Li₂RbPTe₄ (I4̄2m, tetragonal) (start: r²SCAN) was studied in GW (G0W0 from r²SCAN), where its calculated bandgap energy equals 1.5 eV. Within HSE06, Ga<sub>2</sub>AlAsTe<sub>3</sub> (P222<sub>1</sub>) is found to have a calculated bandgap energy of 1.3 eV. InSbS (C2/m) was studied in HSE06, where its calculated bandgap energy equals 1.4 eV. Within B3LYP, Al<sub>27</sub>BiP<sub>26</sub> (F-43m) is found to have a calculated bandgap energy of 2.6 eV.